Calculated properties

r2SCAN with HSE06 band edges gives a H$_{\mathrm{i}}$ center in caesium hexafluorohafnate (Cs$_{2}$HfF$_{6}$) [P$\bar{3}$m1] (growth conditions giving the lowest defect formation energy) a formation energy with Fermi level at valence band top (charge +1) of -3.81 eV, a formation energy with Fermi level at valence band top (charge 0) of 3.34 eV and a formation energy with Fermi level at valence band top (charge -1) of 8.72 eV.
r2SCAN with HSE06 band edges predicts that a N$_{\mathrm{Se}}$ center in Mg$_{6}$Se$_{5}$S [C2/m] (4g (0, 0.33, 0), in the defect's most favourable growth limit) has a formation energy with Fermi level at valence band top (charge +2) of 1.48 eV and a formation energy with Fermi level at valence band top (charge -1) of 2.56 eV.